Relaxed structures from a DFT study of interstitial Ca at the 90° Shockley partial in Si (Fd-3m)

They can include metastable forms and reference structures, such as a clean host or a free molecule. Learned potentials proposed many of the starting structures, and made any amorphous part.

The defect in the dipole's cell (CaSi576, charge -2), relaxed in r2SCAN:
577
Lattice="18.8602 -18.9094 0.0129 21.0645 18.9094 -0.0214 0 0 15.3992" pbc="T T T"
Si 21.835 -15.345 0.011
Si 21.735 -12.99 0.007
Si 17.289 -12.2 0.009
Si 23.919 -12.161 0.008
Si 10.545 -9.856 0.011
Si 17.249 -9.838 0.007
Si 23.887 -9.82 0.006
Si 19.473 -9.056 0.006
Si 19.497 -6.697 0.007
Si 26.104 -6.699 0.003
Si 8.258 -5.88 0.003
Si 21.72 -5.906 0.006
Si 28.319 -5.933 0.026
Si 21.818 -3.55 0.008
Si 28.355 -3.589 0.031
Si 34.796 -3.629 -0.004
Si 15.157 -3.536 0.002
Si 3.68 -2.757 0.016
Si 17.424 -2.759 0.003
Si 24.045 -2.755 0
Si 17.735 -0.413 0.012
Si 1.092 0.399 0.024
Si 19.965 0.399 -0.006
Si 20.268 2.745 0.008
Si 7.342 2.792 -0.003
Si 13.752 2.89 0.017
Si 22.511 3.548 0.007
Si 15.962 3.598 0.009
Si 36.23 3.56 -0.008
Si 16.021 5.935 0.013
Si 22.625 5.904 0.007
Si 29.354 5.869 0.01
Si 18.233 6.705 0.006
Si 24.865 6.686 0.006
Si 31.605 6.655 -0.009
Si 11.639 9.063 -0.006
Si 18.25 9.051 0.009
Si 24.896 9.052 0.002
Si 13.846 9.825 0.031
Si 20.458 9.845 0.002
Si 27.126 9.841 0.008
Si 20.422 12.2 -0.002
Si 27.101 12.213 -0.005
Si 16.012 12.942 0
Si 22.63 12.993 -0.005
Si 22.536 15.35 -0.01
Si 18.096 16.13 -0.004
Si 3.355 -0.398 0.075
Si 7.632 0.429 0.067
Si 13.817 12.16 0.066
Si 30.569 -2.849 0.172
Si 13.353 0.607 0.261
Si 31.101 -0.596 0.668
Si 11.139 0.616 1.253
Si 33.352 -0.589 1.673
Si 11.716 -3.428 1.801
Si 10.583 2.867 1.757
Si 16.346 -16.143 1.913
Si 18.542 -15.341 1.932
Si 18.419 -12.986 1.931
Si 25.022 -12.958 1.92
Si 13.905 -12.236 1.925
Si 20.626 -12.199 1.93
Si 13.889 -9.846 1.92
Si 20.582 -9.846 1.928
Si 27.178 -9.817 1.907
Si 16.125 -9.057 1.934
Si 29.398 -9.094 1.929
Si 9.423 -9.036 1.936
Si 22.789 -9.049 1.932
Si 29.384 -6.772 1.938
Si 16.154 -6.685 1.936
Si 22.803 -6.702 1.931
Si 9.43 -6.636 1.924
Si 18.395 -5.908 1.933
Si 25.015 -5.924 1.927
Si 11.678 -5.825 1.864
Si 25.083 -3.578 1.928
Si 4.832 -3.534 1.946
Si 18.498 -3.548 1.938
Si 33.728 -2.89 1.941
Si 20.741 -2.752 1.93
Si 14.047 -2.706 1.906
Si 27.463 -0.479 1.884
Si 21.028 -0.403 1.913
Si 23.286 0.397 1.863
Si 37.732 0.407 1.899
Si 16.978 2.75 1.939
Si 23.618 2.741 1.921
Si 30.275 2.733 1.939
Si 4.078 2.763 1.928
Si 32.746 3.442 1.887
Si 19.202 3.543 1.936
Si 25.901 3.503 1.914
Si 6.23 3.61 1.901
Si 12.719 3.727 1.922
Si 32.727 5.838 1.922
Si 19.306 5.898 1.932
Si 25.988 5.876 1.921
Si 12.738 6.035 1.932
Si 14.954 6.735 1.938
Si 21.529 6.697 1.931
Si 8.341 6.769 1.86
Si 28.26 9.042 1.931
Si 21.56 9.056 1.93
Si 17.155 9.841 1.933
Si 23.783 9.847 1.926
Si 17.117 12.184 1.931
Si 23.756 12.211 1.923
Si 19.311 12.978 1.925
Si 25.978 13.01 1.923
Si 19.216 15.328 1.913
Si 21.4 16.138 1.915
Si 21.098 18.499 1.92
Si 31.58 -6.008 2.028
Si 27.3 -2.827 1.958
Si 7.056 -2.705 1.952
Si 14.534 -0.38 2.006
Si 4.482 0.416 1.996
Si 16.749 0.397 1.961
Si 28.24 6.649 1.953
Si 14.954 9.064 1.95
Si 31.551 -3.68 2.099
Si 6.795 -0.338 2.103
Si 29.615 0.325 2.231
Si 11.239 -0.344 3.46
Si 10.657 -2.649 3.749
Si 34.432 0.318 3.74
Ca 31.815 1.205 3.713
Si 9.472 3.685 3.692
Si 15.073 -12.978 3.849
Si 26.077 -9.071 3.84
Si 12.769 -9.027 3.839
Si 12.785 -6.633 3.818
Si 8.309 -3.389 3.85
Si 24.242 -0.411 3.828
Si 36.682 -0.447 3.808
Si 1.106 0.405 3.848
Si 26.445 0.38 3.793
Si 13.695 2.779 3.827
Si 34.115 2.767 3.822
Si 22.524 3.542 3.848
Si 36.309 3.576 3.825
Si 9.45 6.01 3.763
Si 24.877 6.688 3.845
Si 31.6 6.651 3.85
Si 24.912 9.061 3.846
Si 27.145 12.255 3.843
Si 22.62 12.983 3.847
Si 22.519 15.338 3.841
Si 18.118 16.111 3.848
Si 19.652 -16.147 3.864
Si 21.836 -15.341 3.865
Si 21.73 -12.991 3.857
Si 17.296 -12.202 3.856
Si 23.922 -12.194 3.854
Si 10.544 -9.86 3.857
Si 23.877 -9.852 3.854
Si 17.254 -9.842 3.854
Si 19.477 -9.06 3.853
Si 19.499 -6.703 3.854
Si 26.068 -6.743 3.853
Si 28.285 -6.045 3.861
Si 15.041 -5.873 3.859
Si 21.719 -5.908 3.855
Si 8.318 -5.803 3.858
Si 28.294 -3.739 3.872
Si 21.815 -3.556 3.852
Si 34.813 -3.615 3.878
Si 15.117 -3.499 3.867
Si 3.653 -2.765 3.862
Si 24.035 -2.764 3.85
Si 17.403 -2.748 3.865
Si 3.338 -0.405 3.867
Si 17.72 -0.402 3.923
Si 13.436 0.421 3.898
Si 19.983 0.394 3.874
Si 20.28 2.742 3.857
Si 26.965 2.695 3.873
Si 7.298 2.895 3.854
Si 15.913 3.549 3.859
Si 29.359 5.848 3.9
Si 16 5.902 3.862
Si 22.635 5.904 3.851
Si 18.216 6.684 3.856
Si 11.644 6.773 3.852
Si 18.24 9.034 3.854
Si 11.634 9.094 3.861
Si 13.853 9.816 3.882
Si 20.448 9.834 3.855
Si 27.148 9.864 3.852
Si 13.832 12.141 3.916
Si 20.414 12.189 3.852
Si 16.014 12.951 3.862
Si 30.435 -2.884 4.039
Si 29.286 3.45 3.973
Si 7.707 0.604 4.12
Si 29.771 -0.67 4.551
Si 9.912 0.608 5.12
Si 27.602 -0.614 5.551
Si 10.451 2.852 5.624
Si 11.706 -3.437 5.734
Si 33.418 -0.457 5.747
Si 37.729 0.401 5.739
Si 8.355 6.749 5.713
Si 16.317 -16.152 5.8
Si 18.523 -15.352 5.793
Si 18.411 -12.994 5.787
Si 25.02 -12.943 5.793
Si 13.929 -12.213 5.779
Si 20.62 -12.207 5.784
Si 20.575 -9.852 5.782
Si 13.899 -9.836 5.764
Si 27.186 -9.827 5.761
Si 16.133 -9.055 5.777
Si 22.782 -9.06 5.778
Si 29.394 -9.065 5.797
Si 9.424 -9.045 5.785
Si 16.161 -6.689 5.774
Si 22.792 -6.715 5.782
Si 29.383 -6.742 5.808
Si 9.43 -6.645 5.779
Si 18.401 -5.913 5.778
Si 25.002 -5.945 5.779
Si 11.673 -5.832 5.756
Si 18.509 -3.557 5.779
Si 25.048 -3.61 5.783
Si 4.816 -3.549 5.777
Si 27.258 -2.906 5.779
Si 20.751 -2.756 5.781
Si 33.711 -2.815 5.789
Si 7.026 -2.708 5.767
Si 14.01 -2.699 5.815
Si 21.044 -0.41 5.795
Si 4.32 0.41 5.82
Si 16.588 0.404 5.845
Si 23.271 0.405 5.78
Si 16.966 2.744 5.785
Si 23.597 2.749 5.782
Si 4.08 2.774 5.779
Si 19.199 3.537 5.778
Si 25.862 3.535 5.778
Si 32.854 3.503 5.785
Si 6.238 3.632 5.798
Si 12.666 3.581 5.753
Si 12.707 5.927 5.763
Si 19.305 5.895 5.78
Si 25.976 5.898 5.779
Si 32.768 5.884 5.765
Si 14.921 6.692 5.786
Si 21.53 6.688 5.777
Si 28.226 6.671 5.804
Si 14.936 9.033 5.803
Si 21.559 9.048 5.777
Si 28.257 9.053 5.782
Si 17.144 9.814 5.78
Si 23.782 9.835 5.773
Si 17.116 12.156 5.777
Si 23.75 12.199 5.769
Si 19.306 12.976 5.778
Si 25.97 12.997 5.766
Si 19.22 15.331 5.781
Si 21.407 16.14 5.771
Si 21.126 18.505 5.756
Si 31.591 -6.005 5.853
Si 31.571 -3.679 5.909
Si 6.529 -0.373 5.879
Si 14.27 -0.34 5.944
Si 30.577 2.7 5.933
Si 31.138 0.315 6.256
Si 9.816 -0.371 7.306
Si 10.408 -2.681 7.592
Si 24.413 -0.413 7.65
Si 26.725 0.342 7.568
Si 34.5 0.371 7.629
Si 9.469 3.676 7.584
Si 9.442 5.999 7.64
Si 19.648 -16.149 7.72
Si 21.834 -15.345 7.717
Si 15.063 -12.996 7.711
Si 21.736 -12.989 7.71
Si 17.284 -12.204 7.712
Si 23.92 -12.16 7.71
Si 10.543 -9.865 7.709
Si 17.248 -9.84 7.708
Si 23.888 -9.818 7.707
Si 12.773 -9.053 7.691
Si 19.472 -9.056 7.707
Si 26.096 -9.037 7.686
Si 12.803 -6.67 7.668
Si 19.497 -6.697 7.709
Si 26.107 -6.697 7.704
Si 8.257 -5.881 7.703
Si 15.053 -5.9 7.7
Si 21.721 -5.905 7.708
Si 28.322 -5.933 7.728
Si 28.356 -3.587 7.739
Si 34.802 -3.648 7.698
Si 8.185 -3.508 7.693
Si 15.156 -3.537 7.702
Si 21.82 -3.548 7.711
Si 3.679 -2.757 7.718
Si 17.423 -2.759 7.703
Si 24.05 -2.754 7.707
Si 17.735 -0.414 7.713
Si 36.711 -0.419 7.668
Si 1.095 0.399 7.741
Si 19.965 0.399 7.697
Si 20.268 2.746 7.708
Si 26.996 2.698 7.67
Si 34.009 2.705 7.714
Si 7.343 2.792 7.698
Si 13.752 2.89 7.715
Si 22.511 3.548 7.707
Si 15.962 3.599 7.707
Si 36.22 3.551 7.701
Si 29.354 5.849 7.724
Si 16.021 5.936 7.712
Si 22.624 5.903 7.707
Si 31.602 6.644 7.697
Si 11.648 6.738 7.683
Si 18.232 6.706 7.705
Si 24.865 6.683 7.706
Si 24.896 9.049 7.702
Si 11.639 9.061 7.694
Si 18.249 9.053 7.709
Si 13.846 9.821 7.73
Si 20.458 9.844 7.703
Si 27.126 9.836 7.708
Si 20.422 12.199 7.703
Si 27.102 12.21 7.695
Si 16.015 12.928 7.699
Si 22.63 12.992 7.697
Si 22.536 15.35 7.696
Si 18.096 16.127 7.695
Si 3.356 -0.397 7.783
Si 7.632 0.429 7.768
Si 29.29 3.459 7.779
Si 13.818 12.153 7.766
Si 30.577 -2.874 7.872
Si 13.352 0.607 7.959
Si 31.124 -0.647 8.431
Si 11.139 0.615 8.952
Si 33.34 -0.616 9.394
Si 11.716 -3.429 9.5
Si 10.584 2.867 9.456
Si 16.319 -16.148 9.638
Si 18.521 -15.345 9.64
Si 18.415 -12.989 9.634
Si 25.023 -12.958 9.62
Si 13.887 -12.252 9.631
Si 20.623 -12.198 9.632
Si 13.881 -9.861 9.623
Si 20.584 -9.843 9.629
Si 27.179 -9.818 9.607
Si 16.118 -9.065 9.634
Si 29.397 -9.097 9.629
Si 9.422 -9.038 9.636
Si 22.791 -9.043 9.633
Si 29.385 -6.776 9.639
Si 16.151 -6.691 9.636
Si 22.812 -6.693 9.632
Si 9.43 -6.638 9.623
Si 18.392 -5.911 9.634
Si 25.027 -5.909 9.628
Si 11.678 -5.826 9.563
Si 18.497 -3.55 9.639
Si 25.109 -3.557 9.631
Si 4.832 -3.533 9.646
Si 33.736 -2.909 9.639
Si 20.741 -2.752 9.631
Si 14.046 -2.706 9.605
Si 21.029 -0.404 9.616
Si 27.582 -0.429 9.6
Si 23.29 0.396 9.571
Si 37.699 0.4 9.62
Si 23.616 2.742 9.622
Si 4.08 2.763 9.631
Si 16.976 2.75 9.637
Si 32.72 3.393 9.628
Si 19.2 3.545 9.634
Si 25.9 3.503 9.622
Si 6.231 3.61 9.602
Si 12.72 3.726 9.621
Si 32.714 5.805 9.619
Si 19.305 5.899 9.632
Si 25.985 5.875 9.623
Si 12.739 6.034 9.632
Si 14.955 6.735 9.638
Si 21.527 6.697 9.631
Si 8.341 6.768 9.56
Si 28.261 9.042 9.633
Si 21.559 9.055 9.631
Si 17.154 9.84 9.635
Si 23.782 9.847 9.626
Si 17.115 12.182 9.636
Si 23.756 12.211 9.624
Si 19.305 12.984 9.628
Si 25.977 13.012 9.622
Si 19.205 15.335 9.622
Si 21.392 16.141 9.617
Si 21.075 18.499 9.626
Si 31.581 -6.018 9.729
Si 27.327 -2.785 9.666
Si 7.057 -2.706 9.652
Si 14.532 -0.381 9.705
Si 4.485 0.416 9.701
Si 16.746 0.398 9.66
Si 30.375 2.649 9.735
Si 28.237 6.648 9.659
Si 14.953 9.063 9.651
Si 31.559 -3.695 9.808
Si 6.797 -0.339 9.805
Si 29.774 0.349 10.044
Si 11.24 -0.344 11.158
Si 10.657 -2.649 11.447
Si 34.244 0.336 11.403
Si 9.474 3.684 11.391
Si 15.056 -13.01 11.55
Si 26.079 -9.067 11.539
Si 12.766 -9.029 11.539
Si 12.782 -6.634 11.517
Si 8.31 -3.389 11.549
Si 24.043 -2.757 11.55
Si 24.27 -0.405 11.527
Si 36.559 -0.42 11.496
Si 1.099 0.404 11.546
Si 26.484 0.379 11.488
Si 33.977 2.704 11.523
Si 13.695 2.779 11.527
Si 22.519 3.543 11.546
Si 36.202 3.534 11.529
Si 9.451 6.009 11.463
Si 31.598 6.643 11.548
Si 24.874 6.69 11.546
Si 24.912 9.063 11.546
Si 27.147 9.871 11.549
Si 27.144 12.259 11.541
Si 22.618 12.984 11.546
Si 22.515 15.34 11.541
Si 18.098 16.142 11.546
Si 19.646 -16.146 11.563
Si 21.833 -15.341 11.564
Si 21.73 -12.991 11.556
Si 17.279 -12.215 11.555
Si 23.922 -12.193 11.553
Si 10.541 -9.865 11.555
Si 17.248 -9.851 11.553
Si 23.879 -9.85 11.553
Si 19.472 -9.063 11.553
Si 19.5 -6.705 11.553
Si 26.074 -6.739 11.553
Si 28.291 -6.037 11.559
Si 15.039 -5.874 11.558
Si 21.721 -5.906 11.555
Si 8.319 -5.803 11.557
Si 28.308 -3.728 11.57
Si 21.82 -3.553 11.552
Si 34.806 -3.617 11.589
Si 15.116 -3.5 11.566
Si 3.651 -2.765 11.561
Si 17.401 -2.748 11.564
Si 3.332 -0.405 11.566
Si 17.717 -0.402 11.621
Si 13.436 0.421 11.597
Si 19.979 0.395 11.573
Si 20.275 2.743 11.556
Si 26.975 2.704 11.577
Si 7.301 2.894 11.553
Si 15.913 3.55 11.558
Si 29.349 5.838 11.606
Si 16 5.902 11.562
Si 22.633 5.905 11.551
Si 18.216 6.684 11.557
Si 11.645 6.771 11.552
Si 18.239 9.035 11.557
Si 11.634 9.091 11.562
Si 13.852 9.814 11.584
Si 20.447 9.836 11.555
Si 13.831 12.137 11.62
Si 20.411 12.192 11.552
Si 16.011 12.951 11.568
Si 30.445 -2.865 11.739
Si 29.301 3.442 11.669
Si 7.711 0.604 11.819
Si 29.882 -0.614 12.249
Si 9.914 0.607 12.821
Si 27.664 -0.61 13.233
Si 10.452 2.852 13.325
Si 11.706 -3.436 13.433
Si 33.398 -0.433 13.434
Si 37.694 0.396 13.409
Si 8.355 6.749 13.412
Si 21.101 18.507 13.444
Si 16.298 -16.154 13.477
Si 18.507 -15.354 13.485
Si 18.408 -12.997 13.482
Si 25.021 -12.943 13.492
Si 13.93 -12.204 13.474
Si 20.617 -12.208 13.482
Si 20.574 -9.853 13.481
Si 13.902 -9.831 13.462
Si 27.186 -9.827 13.46
Si 16.135 -9.052 13.475
Si 22.782 -9.059 13.477
Si 29.393 -9.065 13.496
Si 9.425 -9.042 13.482
Si 16.162 -6.687 13.473
Si 22.795 -6.714 13.481
Si 29.382 -6.742 13.506
Si 9.431 -6.644 13.479
Si 18.402 -5.911 13.476
Si 25.005 -5.941 13.477
Si 11.673 -5.831 13.455
Si 18.509 -3.556 13.476
Si 25.058 -3.605 13.48
Si 4.817 -3.549 13.475
Si 27.267 -2.893 13.472
Si 20.751 -2.755 13.478
Si 33.694 -2.794 13.492
Si 7.027 -2.708 13.465
Si 14.01 -2.699 13.515
Si 21.044 -0.409 13.489
Si 4.322 0.409 13.515
Si 16.587 0.404 13.545
Si 23.27 0.407 13.468
Si 16.965 2.744 13.485
Si 4.083 2.773 13.475
Si 23.592 2.751 13.479
Si 19.197 3.537 13.479
Si 25.854 3.538 13.472
Si 32.842 3.518 13.471
Si 6.239 3.632 13.495
Si 12.667 3.58 13.454
Si 12.707 5.927 13.463
Si 19.304 5.894 13.481
Si 25.974 5.902 13.479
Si 32.774 5.89 13.466
Si 14.921 6.692 13.487
Si 21.529 6.689 13.477
Si 28.219 6.688 13.496
Si 14.935 9.033 13.505
Si 21.559 9.048 13.475
Si 28.254 9.065 13.478
Si 17.143 9.815 13.482
Si 23.782 9.837 13.472
Si 17.114 12.158 13.481
Si 23.751 12.2 13.467
Si 19.301 12.984 13.475
Si 25.969 12.999 13.465
Si 19.208 15.341 13.47
Si 21.398 16.144 13.468
Si 31.588 -5.998 13.553
Si 31.563 -3.672 13.611
Si 6.53 -0.373 13.576
Si 14.268 -0.339 13.643
Si 30.618 2.688 13.562
Si 31.216 0.386 13.881
Si 9.817 -0.371 15.007
Si 26.713 0.337 15.229
Si 10.408 -2.681 15.291
Si 24.406 -0.416 15.336
Si 34.514 0.385 15.305
Si 9.469 3.676 15.284
Si 9.442 6 15.339
Si 19.649 -16.149 15.406
Si 15.069 -12.987 15.403
Si 12.776 -9.046 15.388
Si 26.094 -9.038 15.384
Si 12.805 -6.665 15.367
Si 15.055 -5.898 15.4
Si 8.185 -3.507 15.393
Si 36.719 -0.415 15.364
Si 26.989 2.695 15.359
Si 34.021 2.718 15.386
Si 29.273 3.487 15.362
Si 11.648 6.739 15.383
